harmonic transition-state theory on r2SCAN+rVV10//rev-vdW-DF2 predicts that the reaction H2O* → OH* + H* on Ru(10-15) precovered with 1.2 DMPD per nm² (1.69 nm² cell, dmpd: 2,4-dimethylpentadienyl) (remark: the same calculation in rev-vdW-DF2 missed its lab check on clean surfaces' barriers; any barrier to entering the layer is left out) has a decadic logarithm of the reactive sticking coefficient at 300 °C in the absence of blocking by the layer of 0.0.
harmonic transition-state theory on RPBE//rev-vdW-DF2 predicts that the decomposition of surface-bound MoO2Cl2 to surface-bound MoOCl2 and O on Mo(321) with 7.2 coadsorbed CH3 per nm² (simulation cell of 1.11 nm² in the surface plane) (remark: the saddle has no imaginary mode on a rigid slab; the layer rearranges into a higher form than its reference, and a lower one may exist; the search may have missed a lower arrangement of the layer; may be too fast, as any rise to the separated fragments isn't counted) has a decadic logarithm of the reactive sticking coefficient at 300 °C in the absence of blocking by the layer of -1.9.